Simulation summary

compound & space group & functional & net magnetization [μ_B/atom] \\
\hline
HfO2 & Pbcn & r²SCAN & 0.00 \\